When ordered ZrSi0.25Ge1.75 (Cm, No. 8) is calculated with r2SCAN, the theoretical density is 6.907 g/cm3, the mean NN distance is 2.667 angstrom, the lattice parameter a is 7.590 angstrom, the cell parameter along the b axis is 7.509 angstrom, the cell length c is 7.838 angstrom and the lattice angle β of the conventional cell is 104.0 deg.
We ran SOGGA on a neutral vacancy on the nickel sublattice (site 2 of 2) in TaNi6Ga intermetallic (P-6m2, No. 187) (24 atoms per supercell, pure elements as reference) (remark: doubtful: it includes the strain energy of another functional's geometry) and found that its E_f is 1.93 eV.
When bismuth at the cadmium position in wurtz-stannite Cu2CdSiS4 (1 out of 4) is calculated with optB86b-vdW, the net spin magnetisation per cell is 0.999 Bohr magnetons and the largest local spin magnetic moment μ_spin is 0.443 Bohr magnetons.
When the (11-20) surface of TiVMo2N4 (P3m1) (4.2 Å film) is calculated with PBEsol, the surface energy is 2.76 J m⁻².
We ran HSE12s on Pb3SnSe4 (Pmn21) and found that its calculated largest eigenvalue gap in the neighborhood of the Fermi level is 0.586 eV and its calculated HOMO-LUMO energy gap ΔEHL is 0.586 eV.
We ran PBEsol on the (10-10) face of La3CoAl3Sn2 intermetallic (P-62m, No. 189) (slab thickness = 6.4 Å) and found that its electron work function is 3.48 eV.
We ran LDA on a neutral vacancy on the antimony sublattice (next to 1 Al and 3 Ga) in ordered Ga0.75Al0.25P0.5Sb0.5 (Pm, No. 6) (32-atom simulation cell) (remark: doubtful: the moment doesn't fit the electron count, so bands are partly filled on this k-mesh) and found that its net spin magnetisation per cell is 0.568 Bohr magnetons and its largest local spin magnetic moment μ_spin is 0.092 Bohr magnetons.
We ran r2SCAN on the (11-20) surface of YInSn (P3m1) (9.1 Å film) and found that its mean NN distance is 3.059 angstrom, its film thickness t from the outermost nuclear positions is 7.855 angstrom and its minimum nearest-neighbour distance is 2.891 angstrom.